First-principles data

When an O atom (bonded to 4 In; 3.03 Å from the defect) at an O vacancy holding one H (charge +1; as H on metal; the missing O was bonded to 3 In; nearest metals In at 2.0 Å, In at 2.3 Å, In at 2.3 Å, Zn at 3.0 Å and In at 3.4 Å) in In-Zn-O in the amorphous phase (In:Zn at. ratio 5:1) is calculated with LAK on r2SCAN geometries (remark: such values missed their lab check; a learned potential made the glass), the quadrupole coupling C_Q of ¹⁷O is -1.97 MHz.